Calculations on v_O× in Ti₄K₂O₉ (No. 12) (oxygen chemical potential at its upper limit) with r²SCAN yield a defect formation energy of 5.71 eV.
Calculations on a neutral Br vacancy in NaSbBr4 (P2/c) (Br-rich) with r2SCAN+rVV10 yield a defect formation energy of 2.15 eV.
With r²SCAN, we obtain for v_Te× in CuY₅Te₄ (No. 87) (tellurium chemical potential at its upper limit) a defect formation energy of 4.13 eV.
With r2SCAN+U, we obtain for a neutral O vacancy in LaFe(BO3)2 (R-3) (O-rich) a defect formation energy of 4.10 eV.
Calculations on v_O× in NbAgO₃ (No. 12) (oxygen chemical potential at its upper limit) with r²SCAN yield a defect formation energy of 3.73 eV.
Calculations on v_S× in Bi₂AsS₂ (No. 12) (sulfur chemical potential at its upper limit) with r2SCAN+D4 yield a defect formation energy of 1.65 eV.
Calculations on a neutral O vacancy in Ga2VO4 (Imma) (O-rich) with r²SCAN yield a defect formation energy of 4.35 eV.
Calculations on v_Ca× in Pd₂CaAs₂ (No. 139) (calcium chemical potential at its upper limit) with r²SCAN yield a defect formation energy of 3.41 eV.
Calculations on v_La× in Bi₂AuLa (No. 129) (lanthanum chemical potential at its upper limit) with r2SCAN+rVV10 yield a defect formation energy of 4.14 eV.
With r²SCAN, we obtain for v_Cu× in AlCu₃S₄ (No. 121) (copper chemical potential at its upper limit) a defect formation energy of 1.87 eV.
Calculations on v_C× in rhombohedral Al₄C₃ (carbon chemical potential at its upper limit) with r²SCAN yield a defect formation energy of 3.30 eV.
With r2SCAN+rVV10, we obtain for v_N× in Be₂BaN₂ (No. 140) (nitrogen chemical potential at its upper limit) a defect formation energy of 4.08 eV.